HSE12s run on Cs2MnCl5Br in I4mm, spins parallel finished: max. atomic spin moment ms = 3.554 μB
HSE run on VTe2 in Pnnm, on the lattice of MnTe2 finished: max. atomic spin moment ms = 1.779 μB
vdW-DF-cx run on Hf2Zr2Se7Te in Cm, at 3 GPa finished: N(E) within ~0.4 eV of EF = 0.173 states/eV per atom
r2SCAN+D3(BJ) run on GeSe2 in P21/c finished: volume = 28.2 Å³ per atom
r²SCAN run on PNO in Cc finished: K0 = 59 GPa [observed: PNO (cristobalite-type, I-42d): bulk modulus = 80 GPa (298 K, rough Birch-Murnaghan fit to all P-V data, including above the 12-20 GPa transition, synchrotron X-ray diffraction compression)]
optB88-vdW+SOC run on Ag5CoAl4 in P4/mmm finished: total magnetic moment per atom = 0.12 μB/atom
HSE run on Ir2RhAl4 in R-3m finished: E_f = -1.07 eV per atom
GFN1-xTB (tight binding) run on SnGe3C6 in I-4m2 finished: stiffness matrix element C33 = 336.0 GPa, stiffness matrix element C44 = 139.2 GPa, Poisson's ratio νH in the Hill approximation = 0.253, Vickers hardness HV from an empirical formula = 17.30 GPa, vL (polycrystal) = 7.576 km s⁻¹, speed of sound (shear waves, polycrystal) = 4.358 km s⁻¹
HSE run on MnCu5Sb in P4/mmm finished: N(E) within ~0.2 eV of EF = 0.283 states/eV per atom, degree of spin polarisation around EF = -2.72 %, max. atomic spin moment ms = 4.277 μB
r²SCAN run on CrPSiO in Pmc2_1, ↑↑↓↓ spin order finished: N(E) within ~0.4 eV of EF = 0.270 states/eV per atom, max. atomic spin moment ms = 3.565 μB, ΔE relative to the FM-initialised state = -119.9 meV per Cr atom
GGA-PBEsol run on Ti2FeCoNi2GaAl in Pmm2 finished: calculated band gap Eg = 0.00 eV
SOGGA run on MnFe5Ni2 in P4/mmm finished: calculated band gap Eg = 0.00 eV